H-covered diamond (110) surface, neutral S atom on C's site, surface supercell of 1.07 nm² by r2SCAN+rVV10 (remark: a carrier lies partly on the slab's underside; the reference's carrier lies at the surface, so it depends on that one's depth) => Bader partial charge on sulfur in the outermost atomic layer 0.41 e